Calculated properties

compound & symmetry & case & theory & remark & result \\
\hline
BaSrMgSi2O7 & P21 & Li on Mg's site & r2SCAN with HSE06 band edges & further charges may be stable & unpaired-spin count for q = 0 1; unpaired-spin count for q = -1 0.00 \\
wurtzite-derived Mg$_{2}$PN$_{3}$ & - & Si atom occupying a N lattice site (Si$_{N}$), at (0.14, 0.2, 0.55) on the 8b Wyckoff position & r2SCAN with HSE06 band edges & - & unpaired-spin count for q = +3 0.00; unpaired-spin count for q = +2 1; unpaired-spin count for q = +1 0.00; unpaired-spin count for q = 0 1; unpaired-spin count for q = -1 0.00 \\